Within LAK on r2SCAN geometries, an In atom (bonded to 5 O; 3.36 Å from the defect) at an O vacancy (charge +2; the missing O was bonded to 3 In and 1 Ga; nearest metals In at 2.2 Å, In at 2.3 Å, Ga at 2.3 Å, In at 2.7 Å and In at 3.4 Å) in melt-quenched amorphous InGaZnO₄ (quench rate 270 K/ps) (remark: such values missed their lab check, which had only other elements; a learned potential made the glass; the structure isn't a minimum in HSE06; the sign means little, as η is near 1) is found to have a ¹¹⁵In quadrupolar coupling constant C_Q of -246 MHz.

the reaction Ni(cyclo[C(CHCH3)CHCHCHCH])* → Ni* + cyclo[C(CHCH3)CHCHCHCH]* on Ni/Si-terminated NiSi(111) was studied in RPBE//rev-vdW-DF2 (remark: the saddle has no imaginary mode on a rigid slab; the surface itself rearranges; the saddle is mainly another motion than the bond's breaking), where its reaction barrier measured from the adsorbed reactant equals 1.18 eV.

Within r2SCAN+rVV10//rev-vdW-DF2, the decomposition of surface-bound CH₃C(CH)C(CH₂)CH₃ to surface-bound CH₃C(C)C(CH₂)CH₃ and hydrogen adatom on Ru(0001) (remark: the same calculation in rev-vdW-DF2 missed its lab check) is found to have a reaction barrier measured from the adsorbed reactant of 0.25 eV.

The point defect Ga_W in O3 W1 [P2₁/c, No. 14] was studied in HSE06 (remark: this charge state isn't settled), where its d_NN(Ga–O) at q = +2 equals 1.79 angstrom, its off-centre displacement of the Ga atom at charge +2 equals 0.79 angstrom, its d_NN(Ga–O) at q = +1 equals 1.81 angstrom, its off-centre displacement of the Ga atom at charge +1 equals 0.66 angstrom, its d_NN(Ga–O) at q = -3 equals 1.89 angstrom and its off-centre displacement of the Ga atom at charge -3 equals 0.07 angstrom.

the gas-phase DEA reaction RuCl(CO)₃ + e⁻ → Ru(CO)₃ + Cl⁻ was studied in CCSD(T)//ωB97X-D3(BJ) (remark: not checked against measurements), where its 0 K thermochemical threshold energy equals -0.10 eV.

Within r2SCAN+rVV10, single Ti atom on freestanding 1H-WSe₂ monolayer with an Se divacancy formed by removing the top and bottom Se atoms of one column (at the transition state for passing through) is found to have a perpendicular distance from the mid-plane of the sheet of 0.80 angstrom, an electrons lost by Ti according to Bader charge analysis of 1.16 e, a Hirshfeld spin moment of Ti of 0.00 Bohr magnetons, a net magnetic moment (spin) of 0 Bohr magnetons, a nearest-neighbor Ti–W distance of 2.50 angstrom and a nearest-neighbor Ti–Se distance of 2.62 angstrom.

Within PBE0-D3(BJ)/SMD//B3LYP-D4, W–O bond cleavage in WO₂(OH)-OWO₂OH (a cluster model of WO₃) by H₂SO₄ in aqueous solution (3 further explicit waters, etchant at 1 mol/L, its parts already together, a path on which the metal first binds the new group) (remark: this method missed its lab check; the change with temperature is unreliable; a lower path may exist; the metal has fewer neighbors than in many solids, so may react far more easily than its film; the metal may hold too few waters; ωB97M-V's barriers on metals are below measured ones; forms with a further bridge, which can be much lower, were left out) is found to have a log₁₀(k_TST/s⁻¹) per bond (80 °C, [preassociated etchant] = 1 M) of 7.0 and a log₁₀(k_TST/s⁻¹) per bond (160 °C, [preassociated etchant] = 1 M) of 7.4.

Within r2SCAN+rVV10, a (0001) slab in vacuum with 4 cation layers cleaved from bulk wurtzite AlN (space group P6_3mc) (2×2 cell, with 3 × (F⁻ added on the positive face and H⁺ added on the negative face) per 33 Å² cell) (remark: not checked against measurements) is found to have a relative change in interlayer spacing from the bulk value for cation layers 1 and 2 (layer 1 at the positive face of the polarisation) of 0.3 %, a relative change in interlayer spacing from the bulk value for cation layers 2 and 3 (layer 1 at the positive face of the polarisation) of 0.4 % and a relative change in interlayer spacing from the bulk value for cation layers 3 and 4 (layer 1 at the positive face of the polarisation) of 0.5 %.